Calculated properties

With PW91, we obtain for NiTi austenite an average DOS within approximately ±0.2 eV of the Fermi level of 1.356 states/eV per atom and an average vF of 3.473 10⁵ m/s.
With GGA-PBE, we obtain for trigonal AuAgPdSn in P3m1, #156 an average DOS within approximately ±0.2 eV of the Fermi level of 0.450 states/eV per atom.
Calculations on orthorhombic LiLaVAs₂ in Pmmm, #47 (+1.2% isotropic strain within the (100) plane) with rSCAN yield an average DOS within approximately ±0.2 eV of the Fermi level of 0.504 states/eV per atom, a spin polarization near the Fermi level of 20.39 % and a largest single-site spin moment (m_max) of 2.215 μB.
Calculations on NbW2Si6 in C222 (+3% uniaxial strain along [100], other dimensions held) with GGA-PBEsol yield an average DOS within approximately ±0.2 eV of the Fermi level of 0.253 states/eV per atom, a strain energy per atom of 14.69 meV atom⁻¹ and an applied uniaxial stress (σ > 0 for tension) of 11.06 GPa.
With GFN1-xTB (tight binding), we obtain for monoclinic NbWMoS₆ in Cm, #8 (-1.5% isotropic strain within the (010) plane) an average DOS within approximately ±0.2 eV of the Fermi level of 0.604 states/eV per atom, a strain energy per atom of 2.908 meV atom⁻¹ and a mean biaxial stress (tension positive) of -2.020 GPa.
With r²SCAN, we obtain for tetragonal CoAgAl₂ in P4/mmm, #123 (+2% strain along [001], no Poisson relaxation) an average DOS within approximately ±0.2 eV of the Fermi level of 0.232 states/eV per atom, an average vF of 8.569 10⁵ m/s, a spin polarization near the Fermi level of 20.07 % and a largest single-site spin moment (m_max) of 0.763 μB.
With r²SCAN, we obtain for rhombohedral SnGeCS in R3m, #160 (under 16 GPa pressure) an average DOS within approximately ±0.2 eV of the Fermi level of 0.155 states/eV per atom.
Calculations on orthorhombic Ti₂PdAu in Pmm2, #25 (+0.75% axial strain in the [001] direction) with GGA-PBEsol yield an average DOS within approximately ±0.2 eV of the Fermi level of 1.126 states/eV per atom, an average vF of 2.645 10⁵ m/s, a strain energy per atom of 0.579 meV atom⁻¹ and an applied uniaxial stress (σ > 0 for tension) of 1.538 GPa.